Ta15HfO35 [Amm2, #38]
functional: PBEsol
net magnetization: 0.00 μB/atom

zircon-type VScO4 [I4_1/amd, #141]
functional: an independent-particle absorption spectrum (r2SCAN, shifted to HSE06's gap)
threshold energy hν for an absorption coefficient of 1 per micron: 4.66 eV
independent-particle electronic dielectric constant: 4.65
Δn(ω→0) in the IPA: 0.165
zero-frequency IPA refractive index n(0): 2.16
birefringence at 589 nm (if below the direct band gap): 0.181
real part of the refractive index at 589 nm (provided the direct gap exceeds the photon energy): 2.22

TaMo2S6 [P3m1]
functional: r2SCAN
volumetric mass density: 5.38 g/cm^3
E_compound − E_competing phases: 20 meV/atom
cohesive energy: 5.14 eV atom⁻¹
electronic DOS g(EF): 0.21 per eV per atom

HgCsSb [P2_13, #198]
functional: PBEsol
net magnetization: 0.00 μB/atom

NbNaTe2 [P6_3/mmc, #194], temperature: 600, bands: hse06, doping: 20
functional: Boltzmann transport at a constant relaxation time (r2SCAN's bands fitted to HSE06's, with spin-orbit coupling)
constant-relaxation-time thermoelectric power for 10²⁰ holes/cm³ at 600 K: 195 uV/K
hole conductivity effective mass m*c (p = 10²⁰ cm⁻³, T = 600 K): 0.63 m₀
complexity factor (p-type, 10²⁰ carriers/cm³, 600 K): 2.0
power factor S²σ at optimal hole doping at 600 K for a relaxation time of 10 fs: 17.8 μW/(cm K²)
p-type PF_max (best axis, 600 K, τ = 10 fs): 23.7 μW/(cm K²)
best-to-worst-axis S²σ ratio at 600 K, at the hole concentration that maximizes the best-axis S²σ: 3.8

In2ZnS4 [R3m, #160]
functional: a calculation of effective masses (r2SCAN on HSE06+D3's structure, without spin-orbit coupling)
remark: or more
highest hole effective mass in any crystal direction: 50 m₀

BiPtLi2 [F-43m, #216]
functional: r2SCAN
net magnetization: 0.00 μB/atom

CuYTe2 [P3m1, #156]
functional: r2SCAN, of the electrons alone, at long wavelengths
birefringence δ: 0.027
optical refractive index: 3.283

RuLaH4 [Cmcm, #63]
functional: r2SCAN+rVV10
plasma frequency along the direction where it is highest: 5.38 eV
maximum-to-median ratio of the three principal plasma frequencies: 3.6

Cs2NaVCl6 [Fm-3m]
functional: r2SCAN+rVV10
remark: the magnetic order is undecided
net magnetization: 0.20 μB/atom

ordered PbBr0.5Cl1.5 [P2_1/m, #11]
functional: r2SCAN+rVV10
formation energy: -1.37 eV atom⁻¹

Au2S [Pn-3m, #224]
functional: HSE06
net magnetization: 0.00 μB/atom

Pt2LaSrSb2 [P-6m2, #187]
functional: r2SCAN
intrinsic resistivity at 300 K: 36.8 μΩ·cm

MgGe2Se2 [P-3m1, #164]
functional: r2SCAN+rVV10
calculated band gap: 0.17 eV

AuRbSe [Cmcm, #63]
functional: r2SCAN+rVV10
volumetric mass density: 6.40 g/cm^3
cohesive energy: 3.26 eV atom⁻¹

HgCaCl4 [P-1, #2]
functional: r2SCAN+rVV10
net magnetization: 0.00 μB/atom

In7Hf2C [R-3m, #166]
functional: r2SCAN
atomic volume: 22.9 Å³/atom

ZrVO3(PO4) [R-3]
functional: r2SCAN
formation energy: -2.88 eV atom⁻¹

CsScTe3 [P21/c]
functional: HSE06
calculated band gap: 1.70 eV

tetragonal VSmO4 [I4_1/amd, #141]
functional: r2SCAN
volumetric mass density: 5.22 g/cm^3
E_compound − E_competing phases: -237 meV/atom

Al7Pd2La3 [R-3m, #166]
functional: PBEsol
volumetric mass density: 5.67 g/cm^3
electronic DOS g(EF): 0.48 per eV per atom

CaGeTe2 [Fd-3m, #227]
functional: HSE06
calculated minimum direct band gap: 2.33 eV

NaSc3Bi2Te2 [R-3m], pair: Bi Te
functional: PET-MAD, in a cluster expansion on structures that the potential relaxed and DFT didn't
critical temperature for disordering predicted by a machine-learned interatomic potential's cluster expansion: 3086 K
anti-site defect concentration at T = 1000 K (MLIP-trained CE): 1.3 %
ordering energy ΔE_ord (CE trained on ML potential energies): 91 meV/atom

AlCuGeSiAs4 [I-4, #82]
functional: r2SCAN
m*_DOS,e: 0.31 m₀
electron effective mass in the lightest direction: 0.19 m₀
effective electron mass mn* in the direction of largest mass: 0.21 m₀
energy separation to the next conduction band at the CBM: 0.91 eV
hole DOS mass: 0.39 m₀
hole effective mass in the lightest direction: 0.26 m₀

Rb2NbO6As [C222_1, #20]
functional: r2SCAN
calculated band gap: 3.67 eV

ScZnCu3Te4 [P-43m, #215]
functional: r2SCAN+rVV10
atomic volume: 25.1 Å³/atom

TiNaCsO3 [Cmcm, #63]
functional: r2SCAN
high-frequency relative permittivity: 3.42
lowest zone-center optical phonon frequency: 41 1/cm
top of the phonon spectrum at Γ with the LO–TO correction applied: 847 1/cm
mean infrared-active phonon frequency: 185 1/cm
ionic dielectric constant ε_ion: 7.3

Bi2LaO4I [P4/mmm, #123]
functional: r2SCAN+D4
lowest zone-center optical phonon frequency: 52 1/cm
top of the phonon spectrum at Γ with the LO–TO correction applied: 511 1/cm
minimum principal static dielectric constant εs,min: 15.49

MgSbSe2I [C2/m, #12]
functional: HSE06
calculated minimum direct band gap: 1.97 eV

Li11O8P [P2, #3]
functional: r2SCAN
volumetric mass density: 2.21 g/cm^3
cohesive energy: 4.25 eV atom⁻¹

PtSr4Se3 [Pm-3m, #221]
functional: r2SCAN+rVV10
remark: without LO-TO splitting
top zone-centre optical mode: 159 1/cm

LaSI [Pbca, #61]
functional: r2SCAN
r2SCAN high-frequency relative permittivity: 5.64